Cu5 Mn1 (Cmmm) was studied in AM05, where its density of states N(E) averaged over approximately EF ± 0.2 eV equals 0.436 states/eV per atom, its spin polarization near the Fermi level equals -33.69 % and its maximum spin magnetic moment on a single atom equals 3.549 μB.

Within DFT (PBEsol), Ag1 Rh2 Zn3 (Cmmm) is found to have a density of states N(E) averaged over approximately EF ± 0.2 eV of 0.163 states/eV per atom, a shear modulus (VRH average) of 72.56 GPa, a Young's modulus (Voigt–Reuss–Hill average) of 190.6 GPa, a Voigt-Reuss-Hill Poisson ratio ν_VRH of 0.313, a polycrystalline longitudinal sound velocity of 5.087 km/s and a speed of sound (shear waves, polycrystal) of 2.652 km/s.

Ba (Cmcm) was studied in HSE06 hybrid DFT, where its density of states N(E) averaged over approximately EF ± 0.2 eV equals 1.033 states/eV per atom and its mean carrier speed at the Fermi energy equals 3.318 10⁵ m/s.

Within HSE06 hybrid DFT, RhAl3 (P63/mmc) is found to have a density of states N(E) averaged over approximately EF ± 0.2 eV of 0.151 states/eV per atom.

La2PtS (R-3m) was studied in rMGGAC, where its density of states N(E) averaged over approximately EF ± 0.2 eV equals 0.688 states/eV per atom and its mean carrier speed at the Fermi energy equals 2.571 10⁵ m/s.

C1 Mo3 N3 Nb1 (P3m1) was studied in r²SCAN+SOC, where its density of states N(E) averaged over approximately EF ± 0.2 eV equals 0.309 states/eV per atom.

Within r2SCAN meta-GGA, Au1 Ge1 La1 Zn2 (I4mm) is found to have a density of states N(E) averaged over approximately EF ± 0.2 eV of 0.389 states/eV per atom, a free-carrier plasma energy averaged over all directions of 4.693 eV, an ab-plane unscreened plasma frequency of 4.809 eV, a free-carrier plasma energy in the c direction of 4.452 eV, a direction-averaged resistivity scaling figure of merit (ρ0λ) of 15.43 10⁻¹⁶ Ω m² and an ab-plane ρ × λ of 14.21 10⁻¹⁶ Ω m².

Within DFT (PBEsol), W5NbRh2 (P-4m2) is found to have a density of states N(E) averaged over approximately EF ± 0.2 eV of 1.192 states/eV per atom, a shear modulus (VRH average) of 121.2 GPa, a Young's modulus (Voigt–Reuss–Hill average) of 319.9 GPa, an elastic stiffness coefficient c11 of 580.9 GPa, an elastic stiffness coefficient c12 of 160.2 GPa and an elastic stiffness coefficient c13 of 159.4 GPa.

Within HSE06 hybrid DFT, Al1 Mg1 Zn1 (Imma) is found to have a density of states N(E) averaged over approximately EF ± 0.2 eV of 0.322 states/eV per atom.

Within DFT (PBEsol), Hf5 Pd1 (P4/mmm) is found to have a density of states N(E) averaged over approximately EF ± 0.2 eV of 1.039 states/eV per atom, a shear modulus (VRH average) of 48.29 GPa, a Young's modulus (Voigt–Reuss–Hill average) of 128.1 GPa, an elastic stiffness coefficient c11 of 201.2 GPa, an elastic stiffness coefficient c12 of 62.64 GPa and an elastic stiffness coefficient c13 of 110.2 GPa.

Al1 C1 W2 (P63/mmc) ((10-10) in-plane biaxial strain of -1.5%) was studied in mBEEF, where its density of states N(E) averaged over approximately EF ± 0.2 eV equals 0.538 states/eV per atom, its strain energy equals 8.044 meV/atom and its average of the two in-plane principal stresses (tension taken as positive) equals -6.823 GPa.

Within HSE06 hybrid DFT, Cd1 Ni4 Sc1 (F-43m) is found to have a density of states N(E) averaged over approximately EF ± 0.2 eV of 0.444 states/eV per atom.

TiSi (P4/mmm) (on the lattice of TiAl) was studied in DFT-LDA, where its density of states N(E) averaged over approximately EF ± 0.2 eV equals 0.573 states/eV per atom.

Within DFT-LDA, Au1 B1 Ca1 (P-6m2) is found to have a density of states N(E) averaged over approximately EF ± 0.2 eV of 0.616 states/eV per atom.

Within optPBE-vdW, Hf1 Se3 Te1 Zr1 (P3m1) ((0001) in-plane biaxial strain of -1%) is found to have a density of states N(E) averaged over approximately EF ± 0.2 eV of 0.200 states/eV per atom, a strain energy of 2.047 meV/atom and an average of the two in-plane principal stresses (tension taken as positive) of -1.067 GPa.

Within DFT (PBEsol), Ge1 Lu3 S2 (P-3m1) (cell parameters taken from Sc3GeS2) is found to have a density of states N(E) averaged over approximately EF ± 0.2 eV of 0.429 states/eV per atom, a free-carrier plasma energy averaged over all directions of 4.121 eV, an ab-plane unscreened plasma frequency of 4.343 eV, a free-carrier plasma energy in the c direction of 3.638 eV, a direction-averaged resistivity scaling figure of merit (ρ0λ) of 17.08 10⁻¹⁶ Ω m² and an ab-plane ρ × λ of 15.44 10⁻¹⁶ Ω m².

Within HSE06 hybrid DFT, Au1 Nb6 Ru1 (Pm-3) is found to have a density of states N(E) averaged over approximately EF ± 0.2 eV of 0.453 states/eV per atom, a shear modulus (VRH average) of 94.42 GPa, a Young's modulus (Voigt–Reuss–Hill average) of 247.7 GPa, an elastic stiffness coefficient c11 of 417.2 GPa, an elastic stiffness coefficient c12 of 120.8 GPa and an elastic stiffness coefficient c44 of 69.24 GPa.

Hf1 Si4 Ti2 W1 (Pmm2) was studied in DFT (PBEsol), where its density of states N(E) averaged over approximately EF ± 0.2 eV equals 0.532 states/eV per atom, its shear modulus (VRH average) equals 73.06 GPa, its Young's modulus (Voigt–Reuss–Hill average) equals 189.8 GPa, its Voigt-Reuss-Hill Poisson ratio ν_VRH equals 0.299, its polycrystalline longitudinal sound velocity equals 5.739 km/s and its speed of sound (shear waves, polycrystal) equals 3.072 km/s.

Within DFT (PBEsol), Ag3 Ni2 (R-3m) is found to have a density of states N(E) averaged over approximately EF ± 0.2 eV of 0.809 states/eV per atom, a spin polarization near the Fermi level of -34.51 %, a shear modulus (VRH average) of 52.79 GPa, a Young's modulus (Voigt–Reuss–Hill average) of 141.9 GPa, an elastic stiffness coefficient c11 of 246.0 GPa and an elastic stiffness coefficient c12 of 118.8 GPa.

Zn2Al (Cmmm) (on the lattice of Ag2Al) was studied in DFT (PBEsol), where its density of states N(E) averaged over approximately EF ± 0.2 eV equals 0.332 states/eV per atom.

Within r2SCAN meta-GGA, Sb1 Se1 Zr1 (Immm) is found to have a density of states N(E) averaged over approximately EF ± 0.2 eV of 0.201 states/eV per atom.

Co4 Gd1 Mn1 (F-43m) was studied in LDA+U (remark: not the ground state), where its density of states N(E) averaged over approximately EF ± 0.2 eV equals 1.464 states/eV per atom, its spin polarization near the Fermi level equals -28.76 % and its maximum spin magnetic moment on a single atom equals 6.868 μB.

Within OFR2, SrMgGaGe2 (I-4m2) is found to have a density of states N(E) averaged over approximately EF ± 0.2 eV of 0.320 states/eV per atom.

Mg1 N1 Zr3 (Pmmm) was studied in DFT (PBEsol), where its density of states N(E) averaged over approximately EF ± 0.2 eV equals 0.580 states/eV per atom, its shear modulus (VRH average) equals 38.53 GPa, its Young's modulus (Voigt–Reuss–Hill average) equals 102.5 GPa, its free-carrier plasma energy averaged over all directions equals 3.417 eV, its direction-averaged resistivity scaling figure of merit (ρ0λ) equals 17.88 10⁻¹⁶ Ω m² and its Voigt-Reuss-Hill Poisson ratio ν_VRH equals 0.330.

Cu2 Pd1 (P-3m1) was studied in revTPSS, where its density of states N(E) averaged over approximately EF ± 0.2 eV equals 0.411 states/eV per atom and its mean carrier speed at the Fermi energy equals 7.184 10⁵ m/s.

Pt1 Se2 Te2 Zr1 (P3m1) (ε_[11-20] = +1.5%, uniaxial) was studied in r²SCAN+D3(BJ), where its density of states N(E) averaged over approximately EF ± 0.2 eV equals 0.172 states/eV per atom, its strain energy equals 1.789 meV/atom and its axial stress under uniaxial loading (tensile positive) equals 1.499 GPa.

Ir1 La1 N1 Si1 (P4/nmm) was studied in LAK, where its density of states N(E) averaged over approximately EF ± 0.2 eV equals 0.257 states/eV per atom.

Within HISS, NiAs-type TiSe ((11-20) in-plane biaxial strain of -1%) is found to have a density of states N(E) averaged over approximately EF ± 0.2 eV of 0.265 states/eV per atom, a mean carrier speed at the Fermi energy of 3.358 10⁵ m/s and an average of the two in-plane principal stresses (tension taken as positive) of -1.052 GPa.

Within r²SCAN+D3(BJ), Pd1 S1 Ta1 Te3 (Cm) (cell parameters taken from PtPdTe3S) is found to have a density of states N(E) averaged over approximately EF ± 0.2 eV of 0.563 states/eV per atom.

Within SCAN, Zr2W3N5 (P-6m2) (on the lattice of Ti2W3N5) is found to have a density of states N(E) averaged over approximately EF ± 0.2 eV of 0.254 states/eV per atom.

Within rev-vdW-DF2, Cu1 Mg1 O2 (Cmme) (ε_[010] = +3%, uniaxial) is found to have a density of states N(E) averaged over approximately EF ± 0.2 eV of 0.257 states/eV per atom.

C1 Ge4 Si1 (P3m1) (ε_[1-100] = +2.25%, uniaxial) was studied in OFR2, where its density of states N(E) averaged over approximately EF ± 0.2 eV equals 0.078 states/eV per atom.